DFT results

Q: What does HSE06 give for Ti2Cu3 (I4/mmm, tetragonal)?
A: The near-Fermi-level density of states (DOS, window half-width ≈ 0.4 eV) is 0.433 states/eV per atom, the electron spin polarization in an energy window around EF is -10.67 % and the largest atomic spin magnetic moment is 0.632 μB.

Q: What does PBEsol give for Pt substituting for Pd in Pd6S (P-31c) (1 in 36)?
A: The near-Fermi-level density of states (DOS, window half-width ≈ 0.4 eV) is 0.661 states/eV per atom.

Q: What does HSE06 give for SrCa2Cu9 (C2/m, monoclinic)?
A: The near-Fermi-level density of states (DOS, window half-width ≈ 0.4 eV) is 0.336 states/eV per atom.

Q: What does r²SCAN-L give for a neutral H_{i} center in NbWS4 (P1, triclinic) (36-atom supercell)?
A: The near-Fermi-level density of states (DOS, window half-width ≈ 0.4 eV) is 0.389 states/eV per atom.

Task: estimate the r²SCAN+D3(BJ) result for a Sb_{Te} center (site 1 of 2) in Hf4SnSe8Te2 (P3m1, trigonal) (sublattice concentration 1/6).
Answer: near-Fermi-level density of states (DOS, window half-width ≈ 0.4 eV) 0.135 states/eV per atom

Q: What does r²SCAN+D3(BJ) give for a neutral V_{Pd} center (9-fold site) in SrPd2Bi2 (P-1, triclinic) (30-atom supercell)?
A: The near-Fermi-level density of states (DOS, window half-width ≈ 0.4 eV) is 0.470 states/eV per atom.

Task: estimate the r²SCAN result for Al4As3P (Pm-3m, cubic) (remark: doubtful).
Answer: near-Fermi-level density of states (DOS, window half-width ≈ 0.4 eV) 0.346 states/eV per atom

Q: What does r²SCAN give for a neutral V_{Al} center (12-fold site) in AgGa4Al3 (P-1, triclinic) (32-atom supercell)?
A: The near-Fermi-level density of states (DOS, window half-width ≈ 0.4 eV) is 0.370 states/eV per atom.

Task: estimate the MS0 result for a neutral V_{Ti} center (site 4 of 4) in Ti4NbAl11 (P4mm, tetragonal) (64-atom supercell).
Answer: near-Fermi-level density of states (DOS, window half-width ≈ 0.4 eV) 0.381 states/eV per atom

Task: estimate the optB88-vdW result for a Ca_{Mg} center (next to 12 Cu, 1 In and 3 Mg) in Mg3Cu8In (P3m1, trigonal) (sublattice concentration 1/9).
Answer: near-Fermi-level density of states (DOS, window half-width ≈ 0.4 eV) 0.363 states/eV per atom

Q: What does PBEsol give for a Ga_{As} center (8-fold site) in V3As2 (P4/m, tetragonal) (sublattice concentration 1/16)?
A: The near-Fermi-level density of states (DOS, window half-width ≈ 0.4 eV) is 0.818 states/eV per atom, the electron spin polarization in an energy window around EF is 8.24 %, the total magnetic moment per cell is 4.099 μB and the largest atomic spin magnetic moment is 0.792 μB.

Q: What does r²SCAN+rVV10 give for a neutral H_{i} center in Ti2RuRh (Fm-3m, cubic) (32-atom supercell)?
A: The near-Fermi-level density of states (DOS, window half-width ≈ 0.4 eV) is 0.810 states/eV per atom.

Task: estimate the PBEsol result for FePtPdCu (I-4m2, tetragonal).
Answer: near-Fermi-level density of states (DOS, window half-width ≈ 0.4 eV) 0.561 states/eV per atom, electron spin polarization in an energy window around EF -41.87 % and largest atomic spin magnetic moment 3.188 μB

Task: estimate the r²SCAN-L result for an Ag_{Zn} center in WZn6 (Fm-3m, cubic) (sublattice concentration 1/24).
Answer: near-Fermi-level density of states (DOS, window half-width ≈ 0.4 eV) 0.591 states/eV per atom

Q: What does rev-vdW-DF2 give for a Sn_{As} center in La2Pd2PAsO2 (P4mm, tetragonal) (sublattice concentration 1/4)?
A: The near-Fermi-level density of states (DOS, window half-width ≈ 0.4 eV) is 0.361 states/eV per atom.

Task: estimate the HSE06 result for Nb16CuPt (Cmmm, orthorhombic).
Answer: near-Fermi-level density of states (DOS, window half-width ≈ 0.4 eV) 0.786 states/eV per atom

Task: estimate the r²SCAN result for PtPd3Te8 (P-3m1, trigonal).
Answer: near-Fermi-level density of states (DOS, window half-width ≈ 0.4 eV) 0.445 states/eV per atom

Q: What does PBEsol+SOC give for Co substituting for Ir in IrAl3 (P63/mmc) (25% Co)?
A: The near-Fermi-level density of states (DOS, window half-width ≈ 0.4 eV) is 0.249 states/eV per atom.

Task: estimate the r²SCAN+SOC result for Nb6Mo5Rh (C2/m, monoclinic).
Answer: near-Fermi-level density of states (DOS, window half-width ≈ 0.4 eV) 0.565 states/eV per atom

Q: What does PBEsol give for a neutral Sn-on-Ni antisite in Y5Ni2Sn (Fmmm) (32-atom cell)?
A: The near-Fermi-level density of states (DOS, window half-width ≈ 0.4 eV) is 1.012 states/eV per atom.

Q: What does r²SCAN+SOC give for a neutral Pd vacancy (site 1 of 4) in TaPd9Zn2 (P4/mmm) (48-atom cell)?
A: The near-Fermi-level density of states (DOS, window half-width ≈ 0.4 eV) is 0.670 states/eV per atom.

Q: What does r²SCAN give for a neutral V_{Pt} center in BaPtGa3 (I4mm, tetragonal) (25-atom supercell)?
A: The near-Fermi-level density of states (DOS, window half-width ≈ 0.4 eV) is 0.438 states/eV per atom.

Q: What does mBEEF give for Y2VIr3 (R-3m, rhombohedral)?
A: The near-Fermi-level density of states (DOS, window half-width ≈ 0.4 eV) is 0.566 states/eV per atom.

Q: What does OFR2 give for La2Ir5B4 (Fmmm, orthorhombic)?
A: The near-Fermi-level density of states (DOS, window half-width ≈ 0.4 eV) is 0.272 states/eV per atom.